Cd4HgZnS6 (P3m1), on the lattice of Cd4HgZnSe6
functional: RS-DDH
calculated smallest direct gap: 1.490 eV

InScZnO4 (R3m)
functional: r2SCAN
density: 5.402 g/cm³
mean distance to the nearest neighbour: 2.034 Å
lattice constant a: 3.412 Å
lattice constant c: 26.45 Å
mean distance from the Sc site to its 5 nearest neighbours: 2.031 Å

InAlS3 (Cmc21)
functional: LDA
hole mass (harmonic mean over directions): 0.756 m_e
shear modulus (Hill average): 17.16 GPa
Young's modulus (Hill average): 45.32 GPa
Poisson's ratio (Hill average): 0.320

ZnCd4S2Se3 (Imm2)
functional: PBEsol
volume: 25 Å³/atom

Zn6TeS4Se (Cm)
functional: B1WC
calculated smallest direct gap: 2.692 eV

InGaAsSb (Pmm2), -4.5% axial strain in the [100] direction
functional: SG4
volume: 28 Å³/atom

Cd4BiTeSBr (I-4m2)
functional: r2SCAN
volume: 26 Å³/atom

Ge3TiO8 (Pmmm)
functional: r2SCAN
volume: 10 Å³/atom